{"compound": "nitrogen (N)", "space_group": "Pa-3, no. 205", "method": "HSE06+D3(BJ)", "median energy of optical excitations [eV]": 14.05}
{"compound": "InGa4P2Bi3", "space_group": "Imm2", "method": "PET-MAD-S 1.6 (machine-learned potential)", "heat of formation [eV per atom]": -0.12}
{"compound": "Pd3Co2In2", "space_group": "C2/m", "system": "-1.5% biaxial strain in the (100) plane", "method": "PBEsol", "maximum first-shell Pd–neighbour separation r_max [Å]": 2.934, "relative change in the (100) interplanar spacing [%]": 2.078}
{"compound": "Sn2GeSeTe2", "space_group": "P3m1, no. 156", "system": "-3% biaxial strain in the (0001) plane", "method": "HSE12s", "calculated band gap [eV]": 0.00}